{"formula": "iron tetrafluoride", "sg": "Cmce", "xc": "r2SCAN+U", "Li insertion capacity [mAh/g]": 368, "average Li intercalation voltage [V]": 4.83}
{"formula": "GdNbO4", "sg": "C2/c", "xc": "DFT-r2SCAN", "Li insertion capacity [mAh/g]": 83, "average Li intercalation voltage [V]": 0.19, "strain ε_max after filling with Li [%]": 14.5}
{"formula": "SrMnP2O8", "sg": "C2/c", "xc": "r2SCAN+U", "Li insertion capacity [mAh/g]": 79, "average Li intercalation voltage [V]": 3.54}
{"formula": "InNiF6", "sg": "P312", "case": "element: Li", "xc": "derived from the filling of voids (a learned potential's choice of filling)", "Li insertion capacity [mAh/g]": 91}
{"formula": "Ni4BaO8", "sg": "R-3m", "xc": "r2SCAN+U", "Li insertion capacity [mAh/g]": 104, "average Li intercalation voltage [V]": 2.83}